Computed values

Compound  Space group  Functional  Volume [Å³/atom]
Zr2Co12As7  P-6  r2SCAN meta-GGA  13